lithium mercury tin telluride (Li2HgSnTe4) (I-4)
functional: HSE
theoretical band gap: 1.7 eV

Ruddlesden–Popper Cs$_{2}$SnI$_{4}$
functional: HSE
theoretical band gap: 1.2 eV

Y2CoAlO6 (R-3)
functional: r2SCAN+U
theoretical band gap: 3.0 eV

Rb2HgSe2 (Pbam)
functional: HSE
theoretical band gap: 2.7 eV

NaHTe (P2$_{1}$/m, No. 11)
functional: r²SCAN
theoretical band gap: 2.5 eV

half-Heusler TiPdGe
functional: HSE
theoretical band gap: 1.0 eV

SrCuThPS2 (Cmcm)
functional: r2SCAN+rVV10
theoretical band gap: 0.9 eV

RbCdScTe$_{3}$ (R3m, No. 160)
functional: HSE
theoretical band gap: 1.8 eV